Calculated properties

According to RPBE//rev-vdW-DF2, CH3F* on Si-terminated C54-TiSi2(111) (remark: the same calculation in rev-vdW-DF2 missed its lab check) has an Ead (negative = bound) of 0.06 eV and a formation energy taking CH4(g), HF(g) and H2(g) as reference states of 1.27 eV. According to r²SCAN, the Sn-on-Ru substitutional defect at a CsCl-type RuAl Σ5 (310)[001] symmetric tilt CSL boundary (solute coverage 3.55 atoms/nm²) has a minimum Sn-Ru distance of 2.59 Å, a minimum Sn-Al distance of 2.68 Å, a min. Sn-Sn interatomic distance, d_min of 2.98 Å and an expansion normal to the boundary relative to the clean boundary of 0.27 Å. According to optB88-vdW//rev-vdW-DF2, the Rh(111)-mediated dissociation RhO(Me-amd)_ad → Rh(Me-amd)_ad + O_ad (Me-amd: N,N'-dimethylacetamidinate) (remark: this method puts whole depositions too far uphill) has a ΔEr (each adsorbed species calculated separately) of 0.13 eV. At the r2SCAN + T-matrix and Boltzmann transport level, cadmium on the gallium site in wurtzite gallium nitride (space group #186) (q = -1, n_def = 1 × 10²⁰ cm⁻³, no scattering by free carriers) (remark: this method missed its lab check on dopants that give free carriers; the defect's scattering is probably a little low) shows a lattice thermal conductivity perpendicular to the c axis at 300 K of 122 W/m·K and a phonon thermal conductivity parallel to the c-axis at T = 300 K of 121 W/m·K. According to ωB97M-V//ωB97X-D3(BJ), H⁺ elimination from GeH2(OH2)⁺ in vacuum to yield GeH(OH2) (remark: not checked against measurements) has a reaction energy for dissociation at 0 K of 8.71 eV. At the ωB97M-V//ωB97X-D3(BJ) level, the gas-phase dissociation CoCl2(tmeda) → CoCl2 + tmeda (tmeda: tetramethylethylenediamine) (remark: not checked against measurements) shows a 0 K bond dissociation energy of 2.27 eV. According to r2SCAN on r2SCAN+rVV10 geometries, reacted HfI4 (split into HfI3 (on Ir) and I (on Ir)) on bare Ir(111) (coverage 0.98 per nm²) (remark: other products may be lower) has an adsorbate-modified work function of 4.51 eV. At the rev-vdW-DF2 level, Mo(N(CH3)2)2(NH3) adsorbed on Mo/N-terminated β-Mo2N(001) shows a shortest bond from adsorbate Mo to surface Mo of 2.27 Å, a shortest N-Mo distance (adsorbate N, surface Mo) of 2.19 Å, a d_max(Mo-N) within the adsorbate of 2.28 Å and a d_max(C-N) within the adsorbate of 1.47 Å. According to transition-state theory on r2SCAN+rVV10, aniline adsorbed on bare amorphous HfO2 (1.19 nm² cell) (remark: one patch of a glass that a learned potential made) has an Ea(molecular desorption, 250 °C) in the Arrhenius rate law of 2.00 eV, a log10(ν_des / s⁻¹) for desorption of the intact molecule at 250 °C of 18.2, a log10(k_des/s⁻¹) for molecular desorption at 150 °C of -5.7, a log10(k_des/s⁻¹) for molecular desorption at 250 °C of -1.1, a log10(k_des/s⁻¹) for molecular desorption at 350 °C of 1.9 and a log10(k_des/s⁻¹) for molecular desorption at 450 °C of 4.2. At the LAK on r2SCAN geometries level, an O atom (bonded to 2 In and 1 Ga at 1.92 to 2.12 Å) in amorphous In-Ga-Zn oxide (In:Ga:Zn = 2:2:1) (defect-free, quenched sample 4) (remark: such values missed their lab check; a learned potential made the glass) shows a C_Q (e²qQ/h) of ¹⁷O of 3.15 MHz. At the rev-vdW-DF2 level, the reaction TiCpCl3* + SiH3* → TiCpCl2* + SiH3Cl* on Si-terminated TiSi(210) (axes b < c < a) (remark: this method puts whole depositions too far uphill) shows a ΔEr (each adsorbed species calculated separately) of -0.30 eV. At the harmonic transition-state theory on r2SCAN+rVV10//rev-vdW-DF2 level, CH3CH2I* dissociation to CH2CH2I* + H* at the (0001) surface of ruthenium (remark: the same calculation in rev-vdW-DF2 missed its lab check on barriers; the saddle is mainly another motion than the bond's breaking; a reactant or product has no intact minimum; further bonds break past the saddle) shows a lg(k_fwd/s⁻¹) at 200 °C of 12.3, a lg(k_fwd/s⁻¹) at 300 °C of 12.5, a lg(k_fwd/s⁻¹) at 400 °C of 12.6 and a log10 of the reactive uptake coefficient per gas-surface collision at T = 300 °C of 0.0.